With DFT (r2SCAN), we obtain for YBaSb (I4/mmm) a lattice parameter a of 4.920 angstrom, a cell length c of 18.04 angstrom, a mass density of 5.293 g/cm3, a mean nearest-neighbour distance of 3.381 angstrom and a Sb–neighbour distance averaged over the 4 closest atoms of 3.256 angstrom.
With HISS, we obtain for the (10-10) facet of ZnPd2Y3 (P-3m1) (12.8 Å film) (remark: doubtful: it includes the strain energy of another functional's geometry) a γ_surf of 1.16 J/m2.